Computed values

At the HSE06-D3(BJ)//r2SCAN+rVV10 level, the reaction O-Mn(iPr-amd)* + H2O + H2O → O-Mn(OH)* + HiPr-amd + H2O (co-reactant's ligand exchange; following O-H* + Mn(iPr-amd)2 → O-Mn(iPr-amd)* + HiPr-amd; the grafted Mn is bonded to one O and one OH of the surface; iPr-amd = N,N'-diisopropylacetamidinato) on α-cristobalite SiO2(101) with 4.9 Q3 silanols (single Si-OH) per nm² (1.63 nm² surface cell) (remark: not checked against measurements) shows an E_ads of both co-adsorbed molecules before reaction (negative if bound) of -1.25 eV, a net reaction energy including product desorption, from separated reactants to separated products of 0.78 eV, a ΔE_rxn from the separated reactants to the separated products, at the most favourable site found of 0.58 eV, an energy of the adsorbed products relative to the separated reactants, before desorption of -1.37 eV and a ΔE_des for release of both gas-phase products of 2.14 eV.
At the HSE06-D3(BJ)//r2SCAN+rVV10 level, the etch step (*N)2(*NH)SiF + HF(g) + NH3(g) → (*N)(*NH)SiF2 + *NH + NH3(g) (HF breaking the Si-N back bond (to *N), with NH3 as the proton's relay) on β-Si3N4(0001) with 6.0 × 10^14 cm⁻² NH2 and 6.0 × 10^14 cm⁻² NH (1.50 nm² surface cell) (remark: not checked against measurements; a proton is already shared or passed in the adsorbed state) shows a pre-reaction coadsorption energy of both molecules, negative when bound of -1.12 eV.